MgFe3(PO4)3 [P1] | r²SCAN+U | largest spin moment within a sphere: 3.81 μB
LaCoAs2 [P4/nmm] | r²SCAN | largest spin moment within a sphere: 1.11 μB
Zr4Mn3Ir [P2/m] | r²SCAN | largest spin moment within a sphere: 3.61 μB
W2FeB2 [Immm] | r²SCAN | largest spin moment within a sphere: 1.61 μB